Calculations on trigonal ZrSnS4 in P-3m1 with PET-OMat-S+D3(BJ) (machine-learned potential) yield a V/N of 22.2 Å³ per atom.